Calculated properties

| compound | system | functional | Bader charge of Mo (ground state) [e] | Bader charge of Mo (with the core hole, counting its charge) [e] |
|---|---|---|---|---|
| bare Mo(110) | surface Mo atom (bonded to 10 Mo, and to N and C of the adsorbate; level with the adsorbate-free surface's top heavy atom; one of 2 alike) beside intact adsorbed 1,3-dimethylimidazol-2-ylidene, coverage 0.89 per nm² | r²SCAN on r²SCAN+rVV10 geometries | 0.36 | -0.10 |